DFT results

Formula & Method & Remark & Harmonic lattice specific heat C_V at 100 K [J g⁻¹ K⁻¹] & Harmonic lattice specific heat C_V at 150 K [J g⁻¹ K⁻¹] & Harmonic lattice specific heat C_V at 200 K [J g⁻¹ K⁻¹] & Harmonic lattice specific heat C_V at 250 K [J g⁻¹ K⁻¹] & Harmonic lattice specific heat C_V at 300 K [J g⁻¹ K⁻¹] & Harmonic lattice specific heat C_V at 400 K [J g⁻¹ K⁻¹] \\
\hline
amorphous Ge–As–Te–Se (23 at.% Ge, 18 at.% As, 18 at.% Te and 41 at.% Se) & r2SCAN+rVV10 & a learned potential made the glass & 0.205 & 0.243 & 0.262 & 0.272 & 0.277 & 0.283 \\